crystal, space group, case, method, remark, result
Co4Pd3Ni3, "P3m1, trigonal", -, r²SCAN, -, elastic stiffness constant C13 120.5 GPa; elastic stiffness constant C33 320.8 GPa; elastic stiffness constant C44 57.55 GPa; maximum atom-resolved spin moment 2.135 Bohr magnetons; Poisson's ratio (Hill) 0.326
BaGaP2O8, "C2/m, monoclinic", -, GGA-PBEsol, -, DOS within ~0.4 eV of EF 0.681 states/eV per atom
ZrNi2Si2, "I4/mmm, tetragonal", "Mo(Zr) defect, substituted fraction x = 1/5", HSE, -, DOS within ~0.4 eV of EF 0.366 states/eV per atom
ZrPtIn, "F-43m, cubic", "Pt(In) (q = 0) defect, supercell size: 24 atoms", r²SCAN, -, DOS within ~0.4 eV of EF 1.078 states/eV per atom
CuZnCr4S8, I-4m2, "neutral Cu-on-Cr antisite, 28-atom cell", GGA-PBEsol, -, average outward relaxation of the first-neighbor shell around the defect 0.039 Å; max. displacement of host atoms 0.078 Å
TiCuGeSi, "P4/nmm, tetragonal", "(100) facet, thickness t = 3.6 Å", DFT-LDA, -, work function Φ 4.29 eV
vanadium(III) nitride, "I41md, tetragonal", "Ni(V) defect, substituted fraction x = 1/18", MACE-MPA-0+D3(BJ) (machine-learned potential), -, substitution energy E_sub 2.47 eV
Ti6BP2, P-62m, "(10-10) surface, 5.6 Å film", HSE, -, work function Φ 3.88 eV
Ti2PBi, "P63/mmc, hexagonal", -, GGA-PBEsol, -, DOS within ~0.4 eV of EF 0.549 states/eV per atom
Pt3B, P6322, "P substituting for B, 1 in 6", SCAN, doubtful: it includes the strain energy of another functional's geometry, substitution energy E_sub -0.09 eV
ordered InAs0.5Sb0.5, "P4/nmm, tetragonal", "(100) facet, thickness t = 8.5 Å", r²SCAN, doubtful, work function Φ 4.55 eV
FrSnBr3, "Pm-3m, cubic", "V(Br) (q = 0) defect, 35-atom cell, chemical potentials of the pure elements", HSE, doubtful: it includes the strain energy of another functional's geometry, energy of formation 2.99 eV
RuPdGaAl, "Pmmm, orthorhombic", "Ru(Pd) (q = 0) defect, supercell size: 32 atoms", HSE, -, DOS within ~0.4 eV of EF 0.146 states/eV per atom
MnBiS2Br, "C2/m, monoclinic", -, r2SCAN+rVV10, not the ground state, maximum atom-resolved spin moment 4.564 Bohr magnetons
CoNiInSb, "Pmma, orthorhombic", -, r²SCAN, -, ΔEf -0.04 eV atom⁻¹
Ta3RuSe8, "Cm, monoclinic", "Ta(i) (q = 0) defect, 24-atom cell, chemical potentials of the pure elements", r2SCAN+rVV10, -, energy of formation 0.18 eV